## monoclinic ScCuSnS3 in P21/m, neutral native tin interstitial, 36-atom cell, from the pure elements
MACE-MPA-0 (machine-learned potential) results
remark: doubtful: the cell, or its vacuum, may be too small for this result
formation energy: 1.69 eV

## orthorhombic ordered In0.375Ga0.625P0.875As0.125 in Pmm2, neutral indium on the phosphorus site (site 1 of 7), 32-atom cell, from the pure elements
GGA-PBEsol results
remark: doubtful
formation energy: 2.57 eV

## orthorhombic ordered AlP0.2Sb0.8 in Imm2, neutral antimony on the phosphorus site, 70-atom cell, from the pure elements
HSE results
remark: doubtful: it includes the strain energy of another functional's geometry
formation energy: 0.61 eV

## monoclinic CsAgAu2Se2 in C2/m, neutral missing gold atom, 36-atom cell, from the pure elements
PET-OMat-S+D3(BJ) (machine-learned potential) results
remark: doubtful: it relaxed to a cell whose proportions differ from the given one's by over 8%
formation energy: 0.68 eV